{"formula": "Ca3LiO6Os", "sg": "R-3c", "xc": "LAK", "calculated band gap E_g [eV]": 2.13}